Formula; Case; Functional; Remark; Change in work function on coating (the step in the vacuum level, with no band bending) [eV]
bare monoclinic HfO2(001); ordered monolayer of the alcohol C18H38O (R-OH → RO* + H*, R = octadecyl, H* on a surface anion), 3.79 molecules per nm², 1 per cell; r2SCAN+rVV10 on rev-vdW-DF2 geometries; "this kind of calculation missed its lab check; such changes were mostly too negative"; -1.34